Computed values

When N on Si's site near the interface of nitrided SiO2 on Si(001) (2.6 Å deep in Si, measured from interface 1) is calculated with r2SCAN meta-GGA (remark: one site in one model; one charge is only metastable; includes a wider rearrangement of the stack; its rebonding leaves an atom further out short of a bond; the same calculation in HSE06 missed its lab check), the trap energy ET − EV for the +1/0 transition, referenced to the Si valence band is -0.03 eV.
We ran HSE06 hybrid DFT on interstitial Si near the interface of HfO2/SiO2 on Si(001) (2.6 Å into the amorphous SiO2 from interface 1, the upper (001) face of Si against SiO2, bonded to 2 O at charge +2, bonded to 1 O + 2 Si at charge -2) (remark: one site in one model; one charge is only metastable; includes a wider rearrangement of the stack; the defect moves or rebonds away from this site; not converged with the cell's size; this method missed its lab check) and found that its trap energy ET − EV for the -1/-2 transition, referenced to the Si valence band is 1.29 eV, its trap level depth Ec − Et for the -1/-2 transition, relative to Ec of silicon is -0.16 eV, its thermodynamic transition level ε(-1/-2) relative to the valence band maximum of amorphous SiO2 is 5.06 eV, its separation between the amorphous SiO2 conduction-band edge and the -1/-2 trap level, EC − Et is 2.42 eV, its thermodynamic transition level ε(-1/-2) relative to the valence band maximum of amorphous HfO2 is 4.49 eV and its separation between the amorphous HfO2 conduction-band edge and the -1/-2 trap level, EC − Et is 1.07 eV.